- Al₄Ni₃Pt [R3]: PBEsol formation energy -0.7 eV per atom
- HgCd₂MgSe₄ [Pmm2], under uniaxial strain of +3% in the [010] direction, other dimensions fixed: GLLB-SC directionally averaged hole effective mass (harmonic mean) 0.292 m₀
- Ni2AgSn [Fm-3m]: LDA formation energy -0.1 eV per atom
- VBiO₄ [P4̄m2]: PBEsol calculated energy band gap 0.0 eV
- BiLiGe₂O₆ [P4/mmm]: PBE softest optical mode frequency at q = 0 (negative if unstable) -226.3 cm⁻¹
- SnGeSiO₆ [P2]: HSE06 calculated energy band gap 4.8 eV
- Al₃SbAs₂ [P3m1]: SevenNet-0 (machine-learned potential) Voigt–Reuss–Hill shear modulus 24.20 GPa, Hill Young's modulus EH 63.82 GPa, elastic stiffness c11 93.51 GPa, elastic stiffness c12 41.60 GPa, elastic stiffness c13 38.64 GPa, elastic stiffness c33 103.1 GPa
- SeS₂ [C2], biaxially strained by +1% in the (010) plane: PBE+D3(BJ) largest Se–ligand distance in the first coordination shell 2.418 angstrom, out-of-plane strain ε⊥ for the (010) orientation -1.248 %